We ran our DFT code (PBEsol) on Al2O3: α-Al2O3 with 2 N added and 1 O removed, in charge state −2, structure b13ab7 and found that its energy from the start is -1.83 eV.
When MoS<sub>2</sub> incorporating 10% WS<sub>2</sub> and 10^20.7 tantalum atoms per cm³, grown at 900 °C with anion share 0.7 under a hydrogen pressure of 10^−4 bar and subsequently heat-treated at 550 °C is calculated with VASP (PBEsol with hybrid band edges) (remark: hydrogen from H2 or its compound with the anion, whichever gives it the lower chemical potential), the log10 of the holes per cm³ is 20.70, the log10 of the solubility per cm³ is 20.56 and the supersaturation is 0.179 eV.